crystal  space group  method  formation energy [eV/atom]
intermetallic BaFe8Cd3  I41/amd  GGA-PBE  0.3